bare α-Al2O3(0001), ordered monolayer of the thiol C2H6S (R-SH → RS* + H*, R = ethyl, H* on a surface anion), 5.11 molecules per nm², 1 per cell by rev-vdW-DF2 (remark: this kind of calculation missed its lab check) -> SAM thickness (uncoated surface's top atom to molecules' top atom, H atoms excluded) 4.9 Å